Computed values

crystal & space group & method & remark & energy of formation [eV/atom] \\
\hline
NiAgAl$_4$ intermetallic & P4/mmm, tetragonal & WC & doubtful: it includes the strain energy of another functional's geometry & -0.24 \\
calcium tantalum niobium oxide Ca$_4$TaNbO$_9$ & P3c1, trigonal & WC & doubtful: it includes the strain energy of another functional's geometry & -3.28 \\
calcium cobalt rhodium phosphide CaCoRh$_4$P$_2$ & Immm, orthorhombic & PET-OMat-S (machine-learned potential) & - & -0.69 \\
Ge$_2$ZrSnO$_6$ & P4/mmm, tetragonal & MACE-MPA-0 (machine-learned potential) & - & -1.63 \\
titanium yttrium nitride Ti$_6$Y$_2$N & P$\bar{3}$m1, trigonal & r2SCAN+SOC & - & -0.31 \\
lead mercury zinc telluride PbHg$_2$ZnTe$_4$ & I$\bar{4}$, tetragonal & PBEsol & - & -0.16 \\
LaGaH6 & R-3m & r2SCAN & - & -0.19 \\
MgIr2Sn2 & P4/nmm & PBEsol & - & -0.11 \\